Relaxed structures from a DFT study of an O vacancy near the interface of amorphous HfO2 on amorphous In2O3

They can include metastable forms and reference structures, such as a clean host or a free molecule. Learned potentials proposed many of the starting structures, and made any amorphous part.

A periodic cell (Hf40In52O157), relaxed in r2SCAN:
249
Lattice="11 0 0 0 11 0 0 0 26.2338" pbc="T T T"
O 10.88 9.494 0.01
Hf 7.714 8.148 0.215
O 5.838 9.479 0.248
Hf 5.552 5.502 0.319
O 9.521 7.151 0.26
O 10.986 4.582 0.408
O 3.871 6.476 0.531
In 9.84 0.239 0.631
O 1.065 0.838 0.566
In 1.796 5.71 0.588
O 7.734 0.869 0.745
O 2.717 3.69 0.989
O 2.794 9.683 1.112
In 5.728 0.352 1.387
In 0.762 2.918 1.415
In 4.326 8.307 1.433
O 3.78 1.282 1.591
O 6.48 7.209 1.644
O 8.662 9.336 1.671
O 9.903 1.992 1.888
In 10.715 8.331 1.901
In 7.928 2.874 2.041
O 5.568 4.621 2.094
O 1.502 7.258 2.088
In 2.122 0.155 2.45
O 6.098 2.028 2.635
In 4.185 3.076 2.697
O 1.012 4.76 2.894
O 8.252 4.74 3.005
O 0.193 10.193 3.064
O 5.616 10.164 3.213
O 1.369 1.957 3.286
In 7.477 9.176 3.336
In 6.492 5.937 3.449
O 4.247 7.5 3.405
In 10.147 5.336 3.614
O 10.029 7.458 3.747
In 2.353 6.442 3.794
In 10.283 1.425 3.912
O 8.243 2.001 4.088
O 3.497 4.509 4.177
O 7.155 7.57 4.504
O 2.671 10.556 4.497
In 6.334 0.948 4.565
O 4.345 1.992 4.647
In 1.569 3.604 4.663
O 10.424 3.418 4.755
In 4.224 9.04 4.862
O 7.889 10.433 4.935
In 0.783 9.584 5.034
O 2.231 8.043 5.289
O 6.413 4.995 5.409
In 8.296 3.572 5.522
O 1.269 5.584 5.568
O 10.706 0.464 5.691
O 9.226 5.483 5.671
In 8.953 7.513 5.654
In 4.794 3.704 5.818
In 3.196 0.861 6.134
O 6.686 2.372 6.226
O 5.088 10.671 6.162
O 1.828 2.546 6.437
O 10.361 8.887 6.471
O 4.612 7.896 6.645
In 8.985 10.543 6.664
In 10.756 4.936 7.019
In 2.621 6.722 6.998
In 6.019 6.321 7.148
O 4.177 5.181 7.24
O 7.578 7.877 7.19
O 9.631 3.095 7.421
In 0.324 1.577 7.531
O 4.206 2.321 7.469
O 1.877 10.881 7.607
In 5.998 1.349 7.883
In 5.72 9.31 7.883
O 1.569 5.013 8.136
O 7.399 10.746 8.079
O 10.084 6.461 8.301
O 10.117 0.095 8.397
In 2.968 3.6 8.546
O 7.284 5.128 8.589
O 1.698 7.691 8.582
In 0.373 9.266 8.578
O 4.703 10.93 9.016
In 8.269 7.154 9.088
O 5.942 7.621 9.116
In 8.697 3.474 9.336
O 1.506 2.15 9.361
In 2.659 0.329 9.602
O 6.625 2.36 9.611
In 0.702 6.061 9.713
O 9.565 8.846 9.695
O 10.451 4.351 9.968
In 8.621 10.788 9.996
O 4.042 4.17 10.193
In 6.034 4.465 10.174
O 1.343 9.972 10.447
O 9.332 1.789 10.63
O 6.681 9.982 10.846
In 5.583 0.79 10.872
In 0.358 2.875 11.082
O 7.925 7.285 11.185
In 5.682 7.987 11.171
O 3.604 1.11 11.341
O 7.835 4.245 11.292
O 3.572 7.423 11.259
O 1.671 4.724 11.534
O 0.464 7.144 11.454
O 5.737 5.88 11.732
In 9.689 8.255 11.815
In 1.999 8.596 11.869
In 3.657 5.411 11.965
O 9.039 10.274 12.063
In 8.284 2.571 12.424
O 6.731 1.177 12.51
O 0.973 1.588 12.741
In 7.674 5.839 12.739
O 10.24 3.669 12.861
In 3.056 2.232 13.029
In 0.228 5.503 12.952
O 4.461 3.702 13.129
O 5.834 8.665 13.195
In 7.201 10.245 13.229
O 0.21 9.042 13.297
In 10.501 10.992 13.317
O 9.5 6.779 13.415
O 3.124 9.082 13.557
O 9.275 1.56 14.012
O 7.212 3.497 14.156
O 1.607 3.946 14.232
O 3.985 6.096 14.17
O 3.657 1.03 14.61
Hf 0.143 2.652 14.592
O 6.72 6.023 14.577
O 0.782 6.447 14.747
Hf 4.532 8.107 14.726
O 8.743 9.294 14.683
Hf 5.407 4.33 14.81
In 2.256 10.443 14.834
O 0.508 0.551 15.138
Hf 10.453 8.048 15.13
O 6.902 0.365 15.15
Hf 2.436 5.525 15.526
Hf 7.948 2.226 15.608
O 9.685 3.644 15.603
O 1.208 8.844 15.73
O 6.184 8.437 15.849
O 3.612 3.887 15.944
O 3.874 9.772 16.086
Hf 4.936 0.644 16.197
O 5.923 2.627 16.253
O 9.252 6.562 16.302
O 3.347 7.198 16.344
Hf 7.175 6.839 16.433
Hf 8.079 10.082 16.486
O 9.136 0.848 16.595
O 0.891 2.466 16.604
O 5.75 5.39 16.742
O 10.049 9.386 16.903
Hf 9.463 4.746 17.237
Hf 0.094 0.775 17.396
O 1.724 5.071 17.369
Hf 2.276 8.534 17.397
O 8.071 3.295 17.476
O 6.249 10.727 17.478
O 3.673 1.199 17.631
Hf 2.581 3.143 17.651
O 7.833 8.365 17.775
O 1.538 10.436 17.867
Hf 6.281 4.015 18.017
O 0.663 7.501 18.139
O 4.412 3.486 18.557
O 10.604 4.461 18.808
Hf 9.899 8.605 18.799
O 8.475 10.383 18.814
O 10.087 1.555 19.041
O 1.499 1.688 18.95
Hf 6.567 9.68 19.122
O 3.169 9.055 19.216
Hf 2.924 0.169 19.372
Hf 1.199 5.835 19.373
O 5.831 7.846 19.39
O 2.132 3.904 19.639
O 3.141 6.283 19.574
O 9.052 7.119 19.843
O 4.965 10.739 19.903
Hf 0.237 2.935 20.131
O 6.174 4.5 20.065
Hf 7.123 6.404 20.228
O 10.489 9.879 20.24
Hf 8.944 0.594 20.422
Hf 4.09 3.677 20.52
Hf 4.022 7.675 20.52
O 7.21 1.8 20.581
O 0.499 7.414 20.659
O 3.663 1.715 20.782
O 7.185 10.242 21.055
O 0.289 4.911 21.195
O 1.925 10.754 21.208
O 9.582 2.488 21.341
O 8.426 5.137 21.304
Hf 5.628 0.781 21.529
O 5.48 6.649 21.528
Hf 0.846 9.098 21.728
Hf 7.467 3.481 21.832
Hf 9.9 6.525 21.836
O 1.091 2.468 21.996
O 3.2 4.728 21.982
O 7.813 7.604 21.975
O 5.384 2.862 22.126
O 2.78 8.055 22.054
O 9.338 0.117 22.367
O 10.016 8.521 22.64
O 4.264 10.928 22.723
Hf 2.476 1.063 22.82
Hf 8.051 9.56 22.881
Hf 1.321 4.444 23.026
O 6.474 4.774 23.206
O 0.63 6.449 23.23
Hf 10.239 1.781 23.284
Hf 6.525 6.792 23.388
O 6.791 0.316 23.51
O 8.218 2.759 23.51
Hf 4.45 4.403 23.613
O 6.169 8.823 23.635
O 0.821 0.593 23.825
O 3.006 2.821 23.81
O 1.16 9.032 23.82
O 9.179 6.283 23.887
O 10.754 3.652 24.008
O 4.591 6.432 23.995
Hf 2.637 7.308 24.019
O 2.51 5.23 24.503
Hf 5.04 10.301 24.531
Hf 10.477 7.868 24.683
O 8.584 9.011 24.797
O 3.148 0.429 24.864
O 3.534 8.915 24.908
O 9.37 1.106 25.017
Hf 7.446 1.763 25.106
In 9.4 4.756 25.328
O 6.903 6.551 25.432
O 4.981 3.887 25.509
O 5.494 1.131 25.578
O 1.285 7.374 25.609
Hf 1.789 10.089 25.556
In 3.548 2.246 25.874
O 7.853 3.583 26.178

A periodic cell (Hf40In52O157, charge +1, net moment 1 μB), relaxed in r2SCAN:
249
Lattice="11 0 0 0 11 0 0 0 26.2338" pbc="T T T"
O 10.874 9.528 0.021
Hf 7.692 8.214 0.229
O 5.83 9.524 0.219
Hf 5.512 5.544 0.305
O 9.499 7.203 0.282
O 10.971 4.614 0.425
O 3.844 6.536 0.538
In 9.812 0.261 0.613
O 1.069 0.854 0.552
O 7.715 0.907 0.721
In 1.767 5.758 0.659
O 2.706 3.73 0.975
O 2.807 9.698 1.121
In 5.715 0.38 1.37
In 0.763 2.931 1.4
In 4.355 8.346 1.484
O 3.763 1.306 1.569
O 6.469 7.281 1.679
O 8.648 9.391 1.68
O 9.91 2.007 1.85
In 10.682 8.367 1.926
In 7.93 2.873 2.023
O 5.535 4.653 2.066
O 1.471 7.308 2.141
In 2.133 0.163 2.459
O 6.083 2.058 2.614
In 4.169 3.089 2.683
O 1.024 4.785 2.882
O 8.221 4.707 3.059
O 0.185 10.214 3.08
O 5.595 10.134 3.155
O 1.374 1.961 3.269
In 7.448 9.122 3.33
In 6.451 5.933 3.443
O 4.244 7.463 3.427
In 10.141 5.333 3.596
O 9.938 7.446 3.719
In 2.342 6.434 3.817
In 10.29 1.376 3.865
O 8.249 1.924 4.023
O 3.485 4.486 4.184
In 6.329 0.912 4.503
O 7.089 7.549 4.543
O 2.68 10.506 4.467
O 4.33 1.944 4.604
O 10.411 3.393 4.679
In 1.551 3.592 4.657
In 4.225 8.992 4.886
O 7.85 10.384 4.928
In 0.796 9.568 5.055
O 2.23 8.017 5.329
In 8.287 3.54 5.413
O 6.395 4.941 5.367
O 1.239 5.559 5.57
In 8.918 7.476 5.645
O 10.689 0.424 5.664
O 9.217 5.448 5.68
In 4.793 3.638 5.789
In 3.193 0.817 6.081
O 5.102 10.621 6.138
O 6.692 2.33 6.16
O 1.826 2.511 6.428
O 10.34 8.833 6.46
In 8.972 10.505 6.63
O 4.604 7.818 6.668
In 10.731 4.882 7.026
In 2.615 6.665 7.012
In 6.018 6.235 7.08
O 4.175 5.1 7.235
O 7.543 7.808 7.205
O 9.633 2.992 7.319
O 4.215 2.231 7.428
In 0.32 1.482 7.479
O 1.86 10.776 7.51
In 5.993 1.208 7.745
In 5.738 9.184 7.888
O 1.57 4.963 8.117
O 7.4 10.639 8.089
O 10.098 6.472 8.295
O 10.121 10.986 8.38
In 2.946 3.507 8.456
O 7.283 5.052 8.511
In 0.289 9.119 8.549
O 1.72 7.635 8.636
O 4.697 10.8 8.94
In 8.238 7.046 9.079
In 8.67 3.313 9.187
O 5.954 7.519 9.186
O 1.536 2.019 9.304
In 2.632 0.14 9.489
O 6.625 2.255 9.481
In 0.686 5.989 9.694
O 10.432 4.229 9.786
O 9.505 8.758 9.755
In 8.6 10.671 9.974
O 4.053 4.014 10.139
In 6.027 4.376 10.056
O 1.273 9.88 10.458
O 9.336 1.622 10.575
In 5.58 0.737 10.707
In 0.366 2.785 10.925
O 6.645 9.923 10.917
O 7.852 4.08 11.103
O 7.905 7.118 11.21
In 5.71 7.851 11.237
O 3.601 0.828 11.25
O 3.598 7.288 11.339
O 1.64 4.655 11.392
O 0.402 7.077 11.459
In 3.636 5.248 11.849
O 5.763 5.693 11.812
In 9.605 8.157 11.842
In 1.997 8.491 11.824
O 8.915 10.164 12.208
In 8.277 2.43 12.27
O 6.551 1.262 12.467
In 7.75 5.525 12.627
O 0.999 1.52 12.654
O 10.25 3.546 12.659
In 0.225 5.375 12.841
In 3.114 1.941 12.872
O 4.275 3.582 13.07
In 6.997 10.322 13.158
In 10.557 10.976 13.165
O 5.826 8.586 13.268
O 0.06 8.974 13.336
O 9.423 6.575 13.449
O 3.011 8.984 13.583
O 9.25 1.498 13.898
O 7.192 3.784 13.943
O 1.521 3.98 14.204
O 4.168 5.986 14.264
Hf 0.151 2.589 14.452
O 0.958 6.486 14.461
O 3.686 0.919 14.575
Hf 5.259 4.162 14.744
Hf 4.491 8.038 14.784
In 2.209 10.361 14.883
Hf 10.541 7.848 15.047
O 6.994 0.332 15.114
O 0.548 0.584 15.112
O 9.644 3.694 15.206
Hf 2.422 5.514 15.445
O 8.702 8.743 15.367
Hf 8.02 2.383 15.479
O 3.569 3.87 15.922
O 6.084 8.085 15.917
O 1.059 8.829 15.852
O 5.984 2.62 16.114
O 6.289 5.342 16.119
O 3.858 9.719 16.094
Hf 4.964 0.628 16.165
O 3.228 7.17 16.329
O 9.63 6.365 16.39
O 9.164 1.097 16.515
O 0.601 2.713 16.609
Hf 7.595 7.087 16.573
Hf 8.191 10.3 16.675
Hf 10.212 4.492 16.962
O 1.411 5.084 17.184
O 8.259 3.562 17.284
Hf 0.088 0.783 17.445
O 10.156 9.939 17.39
O 6.163 10.563 17.358
Hf 2.331 8.585 17.464
O 3.732 1.346 17.567
Hf 2.622 3.165 17.671
O 1.715 10.539 17.792
Hf 6.435 4.239 17.85
O 8.015 8.534 17.937
O 0.698 7.577 18.195
O 7.282 6.007 18.288
O 4.467 3.78 18.405
O 8.195 10.827 18.79
O 1.534 1.766 18.866
O 10.557 4.492 18.913
Hf 10.066 8.623 18.974
O 10.141 1.591 19.076
O 3.232 9.145 19.246
Hf 6.501 9.809 19.187
Hf 2.957 0.248 19.388
Hf 1.146 5.911 19.431
O 2.162 4.011 19.541
O 3.076 6.426 19.473
O 5.823 7.991 19.535
O 4.982 10.939 19.864
O 9.055 7.228 19.975
Hf 0.256 2.992 20.145
O 6.237 4.487 20.054
Hf 7.115 6.476 20.28
O 10.411 9.998 20.333
Hf 8.903 0.717 20.452
Hf 4.181 3.795 20.454
O 0.466 7.575 20.65
Hf 4.002 7.705 20.564
O 3.68 1.858 20.707
O 7.202 1.9 20.655
O 7.148 10.32 21.101
O 0.334 5.021 21.198
O 1.921 10.842 21.163
O 9.599 2.574 21.343
O 8.442 5.219 21.355
O 5.426 6.629 21.543
Hf 5.635 0.893 21.576
Hf 0.841 9.213 21.818
Hf 7.456 3.583 21.859
O 3.215 4.778 21.91
Hf 9.877 6.614 21.897
O 1.116 2.561 21.977
O 7.774 7.675 22.041
O 2.748 8.136 22.07
O 5.365 2.955 22.15
O 9.279 0.211 22.406
O 4.231 0.004 22.697
O 9.998 8.606 22.685
Hf 2.466 1.151 22.819
Hf 8.026 9.635 22.907
Hf 1.329 4.51 23.022
O 6.473 4.852 23.236
O 0.64 6.534 23.222
Hf 10.216 1.852 23.293
Hf 6.484 6.869 23.429
O 6.751 0.405 23.513
O 8.217 2.833 23.524
Hf 4.436 4.471 23.585
O 6.129 8.904 23.629
O 0.795 0.627 23.739
O 2.99 2.893 23.798
O 9.191 6.348 23.928
O 1.15 9.086 23.869
O 10.761 3.726 23.996
O 4.564 6.503 24.008
Hf 2.61 7.361 24.055
O 2.518 5.283 24.471
Hf 5.006 10.365 24.531
Hf 10.459 7.929 24.729
O 3.112 0.497 24.847
O 8.556 9.084 24.825
O 3.518 8.981 24.909
O 9.364 1.181 25.022
Hf 7.426 1.83 25.108
In 9.395 4.799 25.343
O 4.967 3.942 25.479
O 6.876 6.615 25.452
O 5.469 1.191 25.574
O 1.264 7.389 25.637
Hf 1.796 10.14 25.603
In 3.547 2.302 25.866
O 7.837 3.636 26.183

A periodic cell (Hf40In52O157, charge +2), relaxed in r2SCAN:
249
Lattice="11 0 0 0 11 0 0 0 26.2338" pbc="T T T"
O 10.866 9.497 0.017
O 9.494 7.134 0.225
Hf 7.679 8.179 0.198
O 5.831 9.481 0.235
Hf 5.616 5.473 0.337
O 0.004 4.606 0.419
O 3.925 6.462 0.488
In 9.823 0.246 0.619
O 1.065 0.819 0.574
In 1.822 5.73 0.56
O 7.718 0.9 0.743
O 2.714 3.702 0.983
O 2.81 9.666 1.121
In 5.715 0.345 1.387
In 0.766 2.929 1.429
In 4.338 8.282 1.434
O 3.766 1.276 1.583
O 6.526 7.181 1.653
O 8.664 9.336 1.662
O 9.915 1.994 1.873
In 10.706 8.317 1.91
In 7.928 2.843 2.055
O 5.558 4.603 2.114
O 1.499 7.238 2.093
In 2.131 0.134 2.464
O 6.085 2.015 2.643
In 4.171 3.054 2.704
O 1.011 4.735 2.921
O 8.229 4.663 3.125
O 0.2 10.162 3.086
O 5.631 10.116 3.188
O 1.378 1.931 3.293
In 7.492 9.11 3.33
O 4.261 7.441 3.398
In 6.458 5.913 3.473
In 10.151 5.31 3.645
O 9.967 7.427 3.732
In 2.349 6.39 3.794
In 10.299 1.361 3.889
O 8.256 1.889 4.052
O 3.485 4.465 4.196
In 6.337 0.88 4.529
O 7.112 7.541 4.539
O 2.689 10.485 4.487
O 4.333 1.931 4.633
O 10.41 3.361 4.736
In 1.552 3.566 4.688
In 4.243 8.971 4.868
O 7.875 10.348 4.952
In 0.802 9.532 5.056
O 2.244 7.98 5.298
In 8.289 3.527 5.429
O 6.398 4.944 5.412
O 1.231 5.539 5.589
O 10.707 0.401 5.683
O 9.224 5.436 5.715
In 8.921 7.462 5.666
In 4.798 3.631 5.804
In 3.201 0.8 6.104
O 5.115 10.609 6.149
O 6.696 2.32 6.174
O 1.834 2.494 6.456
O 10.353 8.814 6.476
O 4.612 7.814 6.664
In 8.991 10.489 6.651
In 2.605 6.652 7.003
In 10.729 4.869 7.07
In 6.009 6.225 7.141
O 4.161 5.097 7.239
O 7.554 7.793 7.23
O 9.628 2.983 7.376
In 0.322 1.478 7.505
O 4.221 2.229 7.454
O 1.873 10.777 7.54
In 6.006 1.224 7.775
In 5.753 9.185 7.88
O 1.571 4.96 8.146
O 7.412 10.648 8.098
O 10.092 6.463 8.334
O 10.133 10.971 8.403
In 2.963 3.517 8.485
O 7.267 5.048 8.575
O 1.715 7.63 8.623
In 0.29 9.109 8.585
O 4.709 10.798 8.947
In 8.235 7.038 9.13
O 5.948 7.519 9.185
O 1.541 2.026 9.328
In 8.663 3.344 9.251
In 2.641 0.146 9.508
O 6.63 2.264 9.518
In 0.696 5.999 9.725
O 10.443 4.234 9.814
O 9.51 8.749 9.789
In 8.614 10.666 10.003
O 4.049 4.074 10.161
In 6.038 4.376 10.164
O 1.292 9.881 10.477
O 9.335 1.63 10.597
In 5.595 0.704 10.715
O 6.672 9.9 10.903
In 0.372 2.792 10.951
O 3.616 0.865 11.243
O 7.864 4.137 11.193
In 5.719 7.856 11.242
O 7.879 7.111 11.261
O 3.593 7.351 11.315
O 1.63 4.682 11.431
O 0.41 7.1 11.486
In 3.605 5.318 11.879
O 5.731 5.707 11.871
In 9.591 8.137 11.895
In 1.994 8.518 11.887
O 8.94 10.159 12.219
In 8.279 2.443 12.308
O 6.581 1.215 12.442
O 1.021 1.517 12.671
O 10.286 3.532 12.686
In 7.657 5.584 12.829
In 3.127 1.968 12.871
In 0.187 5.396 12.875
O 4.316 3.595 13.052
In 7.026 10.311 13.182
In 10.566 10.982 13.194
O 5.852 8.586 13.27
O 0.098 8.995 13.383
O 9.425 6.59 13.477
O 3.063 9.032 13.622
O 9.277 1.488 13.932
O 7.194 3.581 13.913
O 4.009 6.048 14.147
O 1.554 3.99 14.238
Hf 0.175 2.597 14.466
O 0.88 6.5 14.521
O 3.678 0.989 14.588
Hf 5.294 4.257 14.649
Hf 4.525 8.063 14.789
In 2.239 10.39 14.938
O 6.589 5.83 15.019
O 6.945 0.382 15.117
O 0.556 0.586 15.139
Hf 10.571 7.932 15.146
O 9.662 3.715 15.212
O 8.636 8.769 15.219
Hf 2.425 5.573 15.433
Hf 8.024 2.418 15.506
O 1.185 8.809 15.876
O 3.668 4.026 15.965
O 6.071 8.386 15.976
O 3.894 9.806 16.138
Hf 4.933 0.629 16.182
O 6.023 2.82 16.192
Hf 7.522 7.142 16.302
O 9.608 6.448 16.417
O 3.301 7.194 16.352
O 9.122 1.087 16.573
O 0.615 2.7 16.618
Hf 8.146 10.283 16.617
Hf 10.225 4.577 16.935
O 1.379 5.108 17.173
O 10.155 9.857 17.173
O 8.291 3.638 17.294
Hf 0.075 0.777 17.431
O 6.254 10.805 17.456
O 3.694 1.387 17.554
Hf 2.32 8.513 17.567
Hf 2.591 3.216 17.666
O 7.95 8.505 17.841
O 1.663 10.5 17.867
Hf 6.442 4.046 18.007
O 6.855 5.962 17.957
O 0.594 7.622 18.204
O 4.441 3.762 18.469
O 8.369 10.597 18.85
O 1.529 1.801 18.865
O 10.53 4.498 18.897
Hf 9.904 8.712 18.88
O 10.138 1.573 19.088
Hf 6.515 9.838 19.188
O 2.958 6.594 19.291
O 3.288 9.197 19.272
Hf 2.944 0.272 19.397
Hf 1.057 5.943 19.434
O 2.143 4.063 19.544
O 5.822 8.034 19.53
O 9.03 7.162 19.834
O 4.995 10.999 19.863
O 6.353 4.381 20.003
Hf 0.24 3.003 20.145
Hf 7.1 6.464 20.102
O 10.427 9.974 20.317
Hf 8.927 0.697 20.48
Hf 4.141 3.758 20.493
Hf 3.989 7.678 20.515
O 7.217 1.879 20.623
O 0.439 7.519 20.696
O 3.614 1.861 20.756
O 7.143 10.339 21.102
O 0.281 5 21.208
O 1.906 10.843 21.17
O 8.377 5.246 21.314
O 9.578 2.584 21.353
O 5.441 6.489 21.38
Hf 5.642 0.888 21.589
Hf 0.818 9.199 21.774
Hf 7.48 3.571 21.854
O 3.178 4.786 21.905
Hf 9.83 6.614 21.87
O 7.746 7.688 21.939
O 1.087 2.56 21.99
O 2.749 8.118 22.016
O 5.373 2.96 22.114
O 9.293 0.202 22.417
O 4.233 0.003 22.704
O 9.975 8.596 22.665
Hf 2.448 1.141 22.828
Hf 8.018 9.618 22.902
Hf 1.293 4.511 23.03
O 6.463 4.819 23.247
O 0.602 6.52 23.243
Hf 10.209 1.861 23.317
Hf 6.488 6.831 23.335
O 6.753 0.391 23.524
O 8.2 2.812 23.533
Hf 4.423 4.47 23.591
O 6.134 8.877 23.606
O 0.787 0.653 23.786
O 2.991 2.886 23.797
O 4.539 6.519 23.839
O 1.148 9.095 23.827
O 9.143 6.343 23.881
O 10.731 3.741 24.013
Hf 2.613 7.371 24.002
O 2.512 5.291 24.479
Hf 5.012 10.347 24.522
Hf 10.462 7.918 24.696
O 8.563 9.076 24.815
O 3.114 0.472 24.856
O 3.524 8.959 24.894
O 9.355 1.195 25.049
Hf 7.42 1.837 25.131
In 9.392 4.854 25.384
O 6.838 6.622 25.383
O 4.97 3.925 25.473
O 5.473 1.162 25.592
O 1.29 7.423 25.615
Hf 1.792 10.108 25.601
In 3.55 2.276 25.871
O 7.803 3.678 26.216

A periodic cell (Hf40In52O157), relaxed in r2SCAN:
249
Lattice="11 0 0 0 11 0 0 0 26.2338" pbc="T T T"
O 10.875 9.528 0.014
Hf 7.688 8.217 0.23
O 5.838 9.531 0.195
Hf 5.481 5.573 0.296
O 9.498 7.201 0.275
O 10.971 4.617 0.419
O 1.069 0.859 0.54
O 3.82 6.569 0.537
In 9.815 0.262 0.613
O 7.719 0.9 0.712
In 1.753 5.772 0.704
O 2.704 3.739 0.967
O 2.81 9.709 1.111
In 5.717 0.387 1.359
In 0.763 2.934 1.392
In 4.361 8.368 1.514
O 3.764 1.313 1.557
O 6.447 7.295 1.666
O 8.647 9.391 1.673
O 9.906 2.012 1.839
In 10.679 8.383 1.936
In 7.931 2.892 2.019
O 5.519 4.67 2.049
O 1.473 7.34 2.16
In 2.135 0.17 2.456
O 6.084 2.068 2.595
In 4.167 3.098 2.678
O 1.027 4.808 2.869
O 8.222 4.75 2.993
O 5.581 10.12 3.115
O 0.179 10.234 3.074
O 1.374 1.973 3.255
In 7.445 9.134 3.33
In 6.448 5.938 3.437
O 4.243 7.46 3.441
In 10.131 5.339 3.585
O 9.929 7.453 3.712
In 2.338 6.449 3.837
In 10.282 1.383 3.857
O 8.243 1.958 4.016
O 3.483 4.491 4.18
In 6.326 0.928 4.497
O 7.085 7.556 4.535
O 2.682 10.511 4.453
O 4.335 1.949 4.591
O 10.41 3.404 4.653
In 1.55 3.601 4.652
In 4.222 8.993 4.899
O 7.851 10.413 4.905
In 0.798 9.589 5.065
O 2.227 8.031 5.346
In 8.297 3.537 5.447
O 6.404 4.938 5.356
O 1.244 5.564 5.572
In 8.916 7.48 5.641
O 10.68 0.437 5.657
O 9.221 5.452 5.67
In 4.794 3.642 5.785
In 3.196 0.82 6.074
O 5.103 10.624 6.121
O 6.692 2.33 6.162
O 1.827 2.515 6.417
O 10.334 8.842 6.454
In 8.963 10.51 6.625
O 4.604 7.814 6.676
In 10.738 4.898 7.03
In 2.624 6.674 7.029
In 6.024 6.229 7.081
O 4.18 5.098 7.239
O 7.543 7.808 7.202
O 9.639 3.005 7.311
O 4.218 2.231 7.42
In 0.322 1.486 7.476
O 1.855 10.775 7.492
In 5.994 1.207 7.747
In 5.737 9.176 7.898
O 1.578 4.972 8.124
O 7.397 10.632 8.09
O 10.108 6.488 8.295
O 10.118 10.99 8.377
In 2.951 3.507 8.454
O 7.295 5.046 8.51
In 0.278 9.114 8.544
O 1.729 7.646 8.658
O 4.692 10.796 8.932
In 8.239 7.046 9.08
In 8.675 3.311 9.188
O 5.961 7.503 9.19
O 1.541 2.02 9.302
In 2.625 0.133 9.48
O 6.628 2.253 9.486
In 0.688 5.995 9.702
O 10.434 4.236 9.788
O 9.5 8.758 9.758
In 8.6 10.674 9.97
O 4.057 3.999 10.146
In 6.032 4.374 10.054
O 1.251 9.894 10.468
O 9.35 1.623 10.585
In 5.579 0.731 10.702
In 0.371 2.79 10.926
O 6.63 9.91 10.929
O 7.856 4.079 11.112
O 7.907 7.116 11.218
In 5.716 7.846 11.242
O 3.6 0.79 11.258
O 3.608 7.284 11.339
O 1.639 4.659 11.402
O 0.407 7.083 11.474
In 3.638 5.242 11.844
O 5.764 5.685 11.823
In 9.606 8.16 11.845
In 2.012 8.497 11.801
O 8.908 10.165 12.207
In 8.276 2.423 12.27
O 6.544 1.261 12.472
In 7.753 5.523 12.634
O 1.009 1.529 12.665
O 10.254 3.548 12.667
In 3.13 1.927 12.862
In 0.226 5.38 12.85
O 4.269 3.581 13.082
In 10.566 10.986 13.129
In 6.989 10.319 13.154
O 5.83 8.575 13.288
O 0.042 8.982 13.358
O 9.425 6.577 13.463
O 3.007 8.966 13.585
O 9.252 1.494 13.902
O 7.188 3.772 13.956
O 1.514 3.989 14.223
O 4.17 5.983 14.279
Hf 0.152 2.588 14.454
O 0.953 6.485 14.485
O 3.694 0.909 14.575
Hf 5.259 4.16 14.747
Hf 4.49 8.032 14.788
In 2.201 10.355 14.864
Hf 10.537 7.852 15.05
O 6.993 0.334 15.124
O 0.554 0.589 15.127
O 9.641 3.688 15.213
O 8.689 8.728 15.392
Hf 8.018 2.377 15.477
Hf 2.422 5.511 15.453
O 3.57 3.865 15.929
O 6.069 8.077 15.945
O 1.057 8.832 15.861
O 5.983 2.617 16.126
O 6.293 5.339 16.125
O 3.844 9.716 16.098
Hf 4.961 0.625 16.165
O 3.229 7.164 16.341
O 9.629 6.362 16.406
O 9.167 1.093 16.517
O 0.602 2.717 16.619
Hf 7.593 7.09 16.581
Hf 8.187 10.302 16.681
Hf 10.207 4.488 16.966
O 1.42 5.082 17.2
O 8.26 3.557 17.293
Hf 0.092 0.778 17.437
O 10.151 9.937 17.399
O 6.15 10.544 17.355
Hf 2.338 8.589 17.459
O 3.73 1.34 17.571
Hf 2.621 3.161 17.672
Hf 6.436 4.235 17.849
O 1.709 10.534 17.81
O 8.015 8.536 17.956
O 0.709 7.571 18.198
O 7.283 6.003 18.294
O 4.469 3.773 18.41
O 8.176 10.848 18.782
O 1.536 1.762 18.869
O 10.559 4.487 18.917
Hf 10.074 8.611 18.973
O 10.145 1.585 19.074
Hf 6.498 9.804 19.186
O 3.236 9.137 19.252
Hf 2.956 0.243 19.391
Hf 1.154 5.904 19.429
O 2.164 4.003 19.545
O 3.086 6.411 19.489
O 5.823 7.985 19.545
O 4.983 10.938 19.865
O 9.065 7.213 19.973
Hf 0.258 2.986 20.142
O 6.237 4.484 20.06
Hf 7.118 6.472 20.283
O 10.402 9.988 20.332
Hf 8.904 0.714 20.445
Hf 4.183 3.789 20.455
Hf 4.004 7.699 20.574
O 3.675 1.853 20.714
O 7.202 1.896 20.652
O 0.473 7.572 20.652
O 7.152 10.315 21.095
O 0.339 5.019 21.198
O 1.918 10.834 21.163
O 9.6 2.57 21.338
O 8.445 5.213 21.356
Hf 5.64 0.886 21.579
O 5.43 6.626 21.554
Hf 0.843 9.207 21.823
Hf 7.458 3.578 21.856
O 3.219 4.775 21.907
Hf 9.882 6.608 21.896
O 1.116 2.557 21.977
O 7.78 7.673 22.034
O 2.749 8.126 22.08
O 5.368 2.948 22.151
O 9.281 0.207 22.4
O 10.001 8.602 22.685
O 4.231 10.996 22.691
Hf 2.472 1.149 22.816
Hf 8.028 9.632 22.902
Hf 1.331 4.506 23.022
O 6.479 4.847 23.233
O 0.633 6.527 23.228
Hf 10.219 1.848 23.288
Hf 6.503 6.862 23.435
O 6.752 0.396 23.502
O 8.22 2.819 23.514
Hf 4.439 4.472 23.584
O 6.128 8.897 23.616
O 0.8 0.619 23.733
O 2.991 2.892 23.793
O 9.178 6.347 23.921
O 1.15 9.077 23.873
O 10.759 3.724 23.993
O 4.582 6.498 24.032
Hf 2.614 7.356 24.07
O 2.529 5.281 24.455
Hf 5.011 10.358 24.53
Hf 10.459 7.925 24.733
O 3.117 0.5 24.84
O 8.551 9.078 24.819
O 3.517 8.985 24.902
O 9.37 1.17 25.014
Hf 7.433 1.826 25.107
In 9.394 4.806 25.345
O 4.965 3.95 25.479
O 6.885 6.607 25.456
O 5.472 1.196 25.56
O 1.259 7.374 25.64
Hf 1.797 10.148 25.599
In 3.55 2.308 25.862
O 7.85 3.62 26.166
